DFT results

Q: What does HSE give for the (100) surface of In1 Sc1 Sr1 (space group P4/nmm) (film thickness 4.9 Å)?
A: The theoretical band gap is 0.18 eV.

Task: estimate the HISS result for Co2 Cu1 Pt2 (space group Imm2).
Answer: density of states within about 0.2 eV of the Fermi level 0.310 states/eV per atom, spin polarisation near the Fermi level -20.77 % and largest spin moment on one atom 2.419 μB

Task: estimate the optPBE-vdW result for the (010) surface of Ge2 Pt1 Rh1 (space group Pmn21) (film thickness 5.5 Å).
Answer: work function 4.89 eV

Q: What does r2SCAN+SOC give for Lu substituting for Zr in Cs2Cu2ZrTe4 (space group C222) (1 in 4) (remark: doubtful: it includes the strain energy of another functional's geometry)?
A: The substitution energy is 0.34 eV.

Task: estimate the r²SCAN result for B1 Ge10 Sn1 (space group P1) (dopants close together).
Answer: lattice constant a 8.399 Å, lattice constant b 8.387 Å, lattice constant c 8.969 Å and shortest distance between the two B atoms 1.750 Å

Q: What does GGA-PBEsol give for the point defect Ni_Cd in cinnabar CdTe (space group P3121) (doped with 8.33% nickel) (remark: doubtful: the moment doesn't fit the electron count, so bands are partly filled on this k-mesh)?
A: The net spin moment of the cell is 1.111 μB and the largest spin moment on one atom is 0.657 μB.

Task: estimate the r²SCAN result for the (11-20) surface of Mn2 O6 Pb1 (space group P-31m) (film thickness 9.8 Å) (remark: not the ground state).
Answer: surface energy 1.40 J/m²

Task: estimate the r²SCAN result for the point defect Cd_Ga in Ga4 Mg2 Zn3 (space group Fmmm) (1 out of 16).
Answer: density of states within about 0.4 eV of the Fermi level 0.307 states/eV per atom

Task: estimate the r²SCAN result for the point defect N_i^{×} in Ba1 Ga4 Pd2 Pt1 (space group R-3m) (supercell of 32 atoms).
Answer: largest shift of a host atom 0.488 Å

Q: What does r²SCAN give for As2 In6 P1 Sb3 (space group P1)?
A: The lattice constant a is 4.454 Å, the lattice constant b is 7.741 Å and the lattice constant c is 11.78 Å.

Task: estimate the r2SCAN+D3(BJ) result for the point defect Sb_Si in S1 Se3 Si2 (space group Cm) (doped with 25% antimony).
Answer: net spin moment of the cell 1 μB and largest spin moment on one atom 0.218 μB

Task: estimate the GGA-PBEsol result for the (11-20) surface of Be1 K4 P2 (space group R-3m) (film thickness 8.3 Å).
Answer: surface energy 0.36 J/m²